DFT results

Calculations on 21R-SiC (R3m) (+2.4% biaxial strain in the (0001) plane) with GFN1-xTB (tight binding) yield a hole effective mass (harmonic mean over directions) of 0.754 mₑ. Experimentally, unstrained SiC (α, hexagonal, P63mc) has a hole mass of 1 m_e.